We ran G0W0@ωB97X-D3(BJ)//ωB97X-D3(BJ) on gaseous SiF2(NEt2) (name: (diethylamido)difluorosilicon) (remark: not checked against measurements) and found that its IE of occupied level 13, numbered from the top with degenerate levels merged is 15.4 eV, its IE of occupied level 14, numbered from the top with degenerate levels merged is 15.9 eV, its IE of occupied level 15, numbered from the top with degenerate levels merged is 16.2 eV, its IE of occupied level 16, numbered from the top with degenerate levels merged is 16.6 eV, its IE of occupied level 17, numbered from the top with degenerate levels merged is 17.0 eV and its IE of occupied level 18, numbered from the top with degenerate levels merged is 17.2 eV. We ran G0W0@ωB97X-D3(BJ)//ωB97X-D3(BJ) on gaseous TaCl3(OMe) (name: trichloro(methoxo)tantalum) (remark: not checked against measurements) and found that its IE of occupied level 13, numbered from the top with degenerate levels merged is 16.6 eV, its IE of occupied level 14, numbered from the top with degenerate levels merged is 17.0 eV, its IE of occupied level 15, numbered from the top with degenerate levels merged is 23.2 eV, its IE of occupied level 16, numbered from the top with degenerate levels merged is 24.6 eV and its IE of occupied level 17, numbered from the top with degenerate levels merged is 31.6 eV. When gaseous CrO2(OH)(OiPr) (name: hydroxo(isopropoxo)dioxochromium) is calculated with G0W0@ωB97X-D3(BJ)//ωB97X-D3(BJ) (remark: not checked against measurements), the IE of occupied level 13, numbered from the top with degenerate levels merged is 15.0 eV, the IE of occupied level 14, numbered from the top with degenerate levels merged is 15.5 eV, the IE of occupied level 15, numbered from the top with degenerate levels merged is 16.0 eV, the IE of occupied level 16, numbered from the top with degenerate levels merged is 17.0 eV, the IE of occupied level 17, numbered from the top with degenerate levels merged is 17.3 eV and the IE of occupied level 18, numbered from the top with degenerate levels merged is 19.8 eV. We ran G0W0@ωB97X-D3(BJ)//ωB97X-D3(BJ) on gaseous CoCl3 (name: cobalt trichloride) (remark: not checked against measurements) and found that its IE of occupied level 13, numbered from the top with degenerate levels merged is 16.0 eV, its IE of occupied level 14, numbered from the top with degenerate levels merged is 16.5 eV, its IE of occupied level 15, numbered from the top with degenerate levels merged is 16.9 eV, its IE of occupied level 16, numbered from the top with degenerate levels merged is 25.1 eV, its IE of occupied level 17, numbered from the top with degenerate levels merged is 25.5 eV and its IE of occupied level 18, numbered from the top with degenerate levels merged is 25.8 eV. We ran G0W0@ωB97X-D3(BJ)//ωB97X-D3(BJ) on gaseous Co(SiCl3)(CO)2 (name: dicarbonyl(trichlorosilyl)cobalt) (remark: not checked against measurements; a ground state's spin is unsure) and found that its IE of occupied level 13, numbered from the top with degenerate levels merged is 11.6 eV, its IE of occupied level 14, numbered from the top with degenerate levels merged is 11.6 eV, its IE of occupied level 15, numbered from the top with degenerate levels merged is 12.1 eV, its IE of occupied level 16, numbered from the top with degenerate levels merged is 12.2 eV, its IE of occupied level 17, numbered from the top with degenerate levels merged is 12.2 eV and its IE of occupied level 18, numbered from the top with degenerate levels merged is 12.3 eV. When gaseous LaCl2(SMe) (name: dichloro(methanethiolato)lanthanum) is calculated with G0W0@ωB97X-D3(BJ)//ωB97X-D3(BJ) (remark: not checked against measurements), the IE of occupied level 13, numbered from the top with degenerate levels merged is 27.0 eV and the IE of occupied level 14, numbered from the top with degenerate levels merged is 27.1 eV. We ran G0W0@ωB97X-D3(BJ)//ωB97X-D3(BJ) on gaseous MoO2(Me-amd) (name: (N,N'-dimethylacetamidinato)dioxomolybdenum) (remark: not checked against measurements) and found that its IE of occupied level 13, numbered from the top with degenerate levels merged is 14.6 eV, its IE of occupied level 14, numbered from the top with degenerate levels merged is 14.9 eV, its IE of occupied level 15, numbered from the top with degenerate levels merged is 15.3 eV, its IE of occupied level 16, numbered from the top with degenerate levels merged is 15.6 eV, its IE of occupied level 17, numbered from the top with degenerate levels merged is 16.6 eV and its IE of occupied level 18, numbered from the top with degenerate levels merged is 17.2 eV. When gaseous HfI(NMe2) (name: (dimethylamido)iodohafnium) is calculated with G0W0@ωB97X-D3(BJ)//ωB97X-D3(BJ) (remark: not checked against measurements), the IE of occupied level 13, numbered from the top with degenerate levels merged is 27.7 eV.